Computed values

RPBE predicts that a single Mo adatom on Si-substituted Cu(100) (Si in 1/4 of the top layer) (remark: not checked against measurements; the adatom is metastable, as it's lower once it enters or rearranges the surface; functionals disagree on its spin; the added element's arrangement is assumed) has an adatom migration barrier for hopping in the most favorable direction of 0.969 eV and a surface exchange barrier of 0.046 eV.

DFT (PBEsol) predicts that a single Ir adatom on Ir(111) with 25% of the surface-layer atoms replaced by Zr (remark: not checked against measurements; functionals disagree on its spin; the added element's arrangement is assumed) has an adatom migration barrier for hopping in the most favorable direction of 0.838 eV and a surface exchange barrier of 1.272 eV.

RPBE predicts that N_1 on Mo(110) (remark: the same calculation in r2SCAN+rVV10 missed its lab check on barriers) has an adatom migration barrier for hopping in the most favorable direction of 0.679 eV.

r2SCAN+rVV10 gives a single Ru adatom on bare GaN(10-10) (remark: this method missed its lab check on barriers) an adatom migration barrier for hopping in the most favorable direction of 0.178 eV and an activation energy for surface diffusion by hopping, second-lowest-barrier direction of 1.035 eV.

RPBE predicts that a single Cu adatom on W-substituted Co(0001) (W in 1/4 of the top layer) (remark: not checked against measurements; the added element's arrangement is assumed) has an adatom migration barrier for hopping in the most favorable direction of 0.177 eV.

r2SCAN+rVV10 predicts that a lone copper adatom on a pseudomorphic Ru monolayer film on Ta(110) (remark: not checked against measurements; the slab's magnetism may be an artefact; the clean slab's structure differs between functionals; the added element's arrangement is assumed) has an adatom migration barrier for hopping in the most favorable direction of 0.663 eV.

RPBE predicts that a single Cu adatom on Ru(0001) with Ge in a quarter of its top layer (remark: not checked against measurements; the added element's arrangement is assumed) has an adatom migration barrier for hopping in the most favorable direction of 0.258 eV.

rev-vdW-DF2 gives an isolated Ag atom on H–Si(111) with one H bonded to every outermost Si atom (remark: the same calculation in r2SCAN+rVV10 missed its lab check on barriers) an adatom migration barrier for hopping in the most favorable direction of 0.078 eV.

r2SCAN+rVV10 predicts that Co_1 on Nb(110) (remark: this method missed its lab check on barriers; functionals disagree on its spin) has an adatom migration barrier for hopping in the most favorable direction of 0.323 eV.

r2SCAN+rVV10 gives a single Ru adatom on monolayer MoS2 under 1.5% of biaxial tension (remark: this method missed its lab check on barriers) an adatom migration barrier for hopping in the most favorable direction of 0.830 eV.

DFT (PBEsol) gives Ru_1 on Ag(100) (remark: the same calculation in r2SCAN+rVV10 missed its lab check on barriers) an adatom migration barrier for hopping in the most favorable direction of 1.004 eV and a surface exchange barrier of 0.506 eV.

r2SCAN+rVV10 gives a lone molybdenum adatom on a pseudomorphic Ta monolayer film on W(110) (remark: not checked against measurements; the added element's arrangement is assumed) an adatom migration barrier for hopping in the most favorable direction of 0.450 eV.

DFT (PBEsol) gives one Cu atom adsorbed on two epitaxial Cu monolayers constrained to the in-plane lattice of their Rh(111) substrate (remark: not checked against measurements; the added element's arrangement is assumed) an adatom migration barrier for hopping in the most favorable direction of 0.055 eV.

DFT (PBEsol) predicts that an isolated In adatom on graphene (remark: the same calculation in r2SCAN+rVV10 missed its lab check on barriers) has an adatom migration barrier for hopping in the most favorable direction of 0.102 eV.

r2SCAN+rVV10 gives a single H adatom on bare rutile TiO2(110) (remark: this method missed its lab check on barriers; may depend on the cell and k-mesh; depends on the slab's thickness) an adatom migration barrier for hopping in the most favorable direction of 1.180 eV and an activation energy for surface diffusion by hopping, second-lowest-barrier direction of 2.336 eV.

RPBE gives a single O adatom on bare TiN(100) (remark: the same calculation in r2SCAN+rVV10 missed its lab check on barriers; the program warned about an electronic state) an adatom migration barrier for hopping in the most favorable direction of 1.073 eV.